First-principles data

Task: estimate the GGA-PBEsol result for a Pb₅Ba₃(110) slab (space group No. 63) (film thickness 14.0 Å).
Answer: work function 2.97 eV

Task: estimate the GGA-PBEsol result for a MnCr₂V(110) slab (space group No. 216) (film thickness 6.0 Å) (remark: doubtful).
Answer: work function 4.92 eV